Computed values

Crystal & Space group & System & Theory & Site-projected magnetic moment at the solute, μ_solute [μ_B] & ΔM_tot (defective minus pristine cell) [μ_B] \\
\hline
Co & Fm-3m & Sn on Co's site & RPBE & -0.1 & -3.6 \\
bcc Fe & Im-3m & Pt_Fe center & DFT (PBEsol) & 0.5 & 0.2 \\